Simulation summary

## lithium hexafluorobismuthate (R-3)
DFT-r2SCAN results
single-axis rms displacement u<sub>rms</sub> (Li, 298 K): 0.142 angstrom
single-axis rms displacement u<sub>rms</sub> (Bi, 298 K): 0.104 angstrom
single-axis rms displacement u<sub>rms</sub> (F, 298 K): 0.139 angstrom